Computed values

Crystal & Theory & Remark & Result \\
\hline
bilayer NaW₂O₂Br₆ & r²SCAN+rVV10 & this method failed a lab check: normal stiffness & normal stiffness 44.3 GPa/nm \\
Pt(111)/Sc₂Si₂O₇(110) & r²SCAN+rVV10 with HSE06 band edges & this method failed a lab check: a barrier's change between two metals on one substrate & electron barrier 2.57 eV; hole barrier 3.82 eV \\
ZnSe(110)/K₂O(110) stack, coincidence cell 3 & r²SCAN+rVV10 with HSE06 band edges & - & valence offset (film less substrate) -0.263 eV; conduction offset (film less substrate) -1.14 eV \\
ScSe(100)/CaNb₂O₆(110) & r²SCAN+rVV10 & - & shortest distance across 1.97 Å; interface dipole -0.190 eV \\
ZrRu(110)/Se(101̄0) & r²SCAN+rVV10 & this method failed a lab check: work of separation & work of separation 3.14 J/m² \\
C2/m MgV2O6(10-1) on C2/c Y2SiO5(20-1) & r²SCAN+rVV10 with HSE06 band edges & - & valence offset (film less substrate) -0.402 eV; conduction offset (film less substrate) -2.98 eV \\
ZrN(100)/Zr₂Si(001) & r²SCAN+rVV10 & - & work of separation 3.23 J/m²; shortest distance across 2.22 Å; contact potential -1.88 eV \\
TiRu(111)/BaMg₂Bi₂(0001) & r²SCAN+rVV10 & this method failed a lab check: work of separation & work of separation 2.64 J/m² \\